DFT results

compound & symmetry & functional & result \\
\hline
ScNiRu & Imma & DFT-r2SCAN & width of hyperbolic range 0.00 eV; mean interband ε2 from 800 to 2500 nm 53 \\
Y$_2$Rh$_3$Ge & P6$_3$/mmc & DFT-r2SCAN & quadrupole coupling size (Ge) 22.1 MHz; highest NQR line (Ge) 3.68 MHz \\
La$_2$Rh$_3$Sn$_5$ & Cmc2$_1$ & DFT-r2SCAN & resistivity times mean free path along worst axis 77.7 ×10⁻¹⁶ Ω m² \\
LaVSi$_3$ & P6$_3$/mmc & DFT-r2SCAN & colour CIELAB (L*) 78; colour CIELAB (a*) -1; colour CIELAB (b*) 0.00; colour CIELAB (C*) 1 \\
Ba$_5$Sn$_3$ & I4/mcm & DFT-r2SCAN & electrons per atom (filled shells, Ba 5p) 6.0; band centre from the Fermi level (filled shells, Ba 5p) -14.28 eV; electrons per atom (filled shells, Sn 5s) 1.7; band centre from the Fermi level (filled shells, Sn 5s) -6.50 eV; electrons per atom (filled shells, Sn 5p) 4.1; band centre from the Fermi level (filled shells, Sn 5p) -1.13 eV \\
Au(HF$_2$)F$_4$ & C2 & r2SCAN+rVV10 shifted to the HSE06 gap & refractive index at long wavelengths 1.81; electronic permittivity 3.29; refractive index at 589 nm 1.86; birefringence at long wavelengths 0.133; birefringence at 589 nm 0.147; Abbe number 21 \\
Ni$_2$RuPd & P4/mmm & DFT-r2SCAN & volume 12.4 Å³ per atom \\
Fe$_2$SbAs$_3$ & Pm & DFT-r2SCAN & magnetisation 0.11 T; spin polarisation at Fermi level 6 % \\
SrCaSe$_2$ & P4/mmm & r2SCAN+rVV10 & electron effective mass 0.40 electron masses \\
MgFeIr$_6$ & P4/mmm & DFT-r2SCAN & sizes of spin moments (with spin-orbit coupling, Fe) 3.19 μB \\
ScPd$_6$In & P4/mmm & DFT-r2SCAN & shear modulus 51.0 GPa; Young's modulus 138 GPa; Poisson ratio 0.36; density 10.5 g/cm³; hydrostatic bulk modulus 160 GPa; universal anisotropy index 1.6 \\
YPd & Cmcm & DFT-r2SCAN & interband ε2 (3 eV) 8.5; interband ε2 (5 eV) 6.8 \\